Computed values

a-Ge–Sb–Se–S (10 at.% Ge, 28 at.% Sb, 42 at.% Se and 20 at.% S) / r2SCAN (remark: a learned potential made the glass) / ε(0): 18.1
amorphous Sn64Zn31In5 oxide / r2SCAN (remark: a learned potential made the glass) / ε(0): 14.3
amorphous N49Si35C16 at 2.818 g/cm³ / r2SCAN (remark: a learned potential made the glass) / ε(0): 9.00
a-Ge–Te–Se–S (47 at.% Ge, 29 at.% Te, 15 at.% Se and 9 at.% S) / r2SCAN (remark: a learned potential made the glass) / ε(0): 21.3
a-InAlZnOx (In:Al:Zn = 47:40:13) / r2SCAN (remark: a learned potential made the glass) / ε(0): 12.2
a-Ga–In–Ge–Se (16 at.% Ga, 15 at.% In, 30 at.% Ge and 39 at.% Se) / r2SCAN (remark: a learned potential made the glass) / ε(0): 23.5
a-NbZrOx (Nb:Zr = 64:36) / r2SCAN (remark: a learned potential made the glass) / ε(0): 23.4
a-ZnSnAlGaOx (Zn:Sn:Al:Ga = 49:29:12:10) / r2SCAN (remark: a learned potential made the glass) / ε(0): 13.2
amorphous Si33As9Te58 / r2SCAN (remark: a learned potential made the glass) / ε(0): 11.6
a-HfLaAlTaOx (Hf:La:Al:Ta = 37:31:25:7) / r2SCAN (remark: a learned potential made the glass) / ε(0): 17.8
amorphous Si70La16Al14 oxynitride with 69% N / r2SCAN (remark: a learned potential made the glass) / ε(0): 11.6
a-As–Sb–Se (48 at.% As, 14 at.% Sb and 38 at.% Se) / r2SCAN (remark: a learned potential made the glass) / ε(0): 14.2
amorphous Hf51Zr29Lu12Si8 oxynitride with 29% N / r2SCAN (remark: a learned potential made the glass) / ε(0): 23.2
a-LaSiAlTiOx (La:Si:Al:Ti = 52:30:11:7) / r2SCAN (remark: a learned potential made the glass) / ε(0): 15.8
a-Zr-Hf-O-N (cation ratio Zr:Hf = 86:14, N/(N+O) = 0.22) / r2SCAN (remark: a learned potential made the glass) / ε(0): 29.7
a-TaYOx (Ta:Y = 89:11) / r2SCAN (remark: a learned potential made the glass) / ε(0): 18.9
a-SiKOx (Si:K = 95:5) / r2SCAN (remark: a learned potential made the glass) / ε(0): 4.09
a-SnSiZnGaOx (Sn:Si:Zn:Ga = 51:26:12:11) / r2SCAN (remark: a learned potential made the glass) / ε(0): 10.9
a-SnGaZrOx (Sn:Ga:Zr = 66:19:15) / r2SCAN (remark: a learned potential made the glass) / ε(0): 16.7
amorphous Si83La17 oxynitride with 62% N / r2SCAN (remark: a learned potential made the glass) / ε(0): 10.2
a-ZrHfLaOx (Zr:Hf:La = 63:32:5) / r2SCAN (remark: a learned potential made the glass) / ε(0): 21.5
a-B0.197C0.803:H (24 at.% H, 2.814 g/cm3) / r2SCAN (remark: a learned potential made the glass) / ε(0): 9.12
amorphous Ta59La41 oxide / r2SCAN (remark: a learned potential made the glass) / ε(0): 19.9
a-InZnWOx (In:Zn:W = 55:26:19) / r2SCAN (remark: a learned potential made the glass) / ε(0): 16.1
a-SnInSiOx (Sn:In:Si = 42:31:27) / r2SCAN (remark: a learned potential made the glass) / ε(0): 12.7
a-Si-B-O-N (cation ratio Si:B = 86:14, N/(N+O) = 0.05) / r2SCAN (remark: a learned potential made the glass) / ε(0): 3.96
amorphous In56Sn25Zr19 oxide / r2SCAN (remark: a learned potential made the glass) / ε(0): 16.1
a-Ge–Si–Te–Se (21 at.% Ge, 21 at.% Si, 27 at.% Te and 31 at.% Se) / r2SCAN (remark: a learned potential made the glass) / ε(0): 11.6
amorphous Ta93Zn7 oxide / r2SCAN (remark: a learned potential made the glass) / ε(0): 20.2
a-HfAlOx (Hf:Al = 64:36) / r2SCAN (remark: a learned potential made the glass) / ε(0): 16.4
a-HfTaOx (Hf:Ta = 70:30) / r2SCAN (remark: a learned potential made the glass) / ε(0): 18.3
a-HfTaOx (Hf:Ta = 91:9) / r2SCAN (remark: a learned potential made the glass) / ε(0): 19.7